Computed values

With harmonic transition-state theory on rev-vdW-DF2, we obtain for the dissociation of adsorbed CH2CCH into adsorbed CHCCH and H on W(110) (remark: this method missed its lab check on barriers) a log10 of the forward rate constant in s⁻¹ at 200 °C of 5.0, a log10 of the forward rate constant in s⁻¹ at 300 °C of 6.4, a log10 of the forward rate constant in s⁻¹ at 400 °C of 7.4 and a log10 k_b (s⁻¹ per site, unit coverages) at 300 °C of 3.5.